DFT results

BaLa2O4 (Cmcm) by HSE06 => calculated smallest direct gap 4.107 eV
SnCd2GeP4 (I-4), +3.6% isotropic strain within the (100) plane by OFR2 => calculated smallest direct gap 0.422 eV